Task: estimate the rev-vdW-DF2 result for monoclinic SSnTe in Pm, No. 6 (Pm ordering, 63% unlike pairs).
Answer: average volume per atom 28 Å³ per atom

Q: What does rev-vdW-DF2 give for trigonal Pb₅S₅SnTe in P3m1, No. 156 (-0.5% isotropic strain within the (0001) plane)?
A: The average volume per atom is 28 Å³ per atom.